DFT results

Within PET-MAD-S 1.6 (machine-learned potential), HfS2 in Pnma is found to have a volume per atom of 18 A^3/atom.

Within r2SCAN, BaCaO6RuSr in F-43m (remark: not the ground state) is found to have a volume per atom of 14 A^3/atom.

AgNbO4Zn in I-4 (-1.5% biaxial strain in the (001) plane) was studied in PBEsol, where its volume per atom equals 16 A^3/atom.

CInLu3 in Pm-3m (+0.8% biaxial strain in the (110) plane) was studied in PET-OMat-S (machine-learned potential), where its volume per atom equals 22 A^3/atom.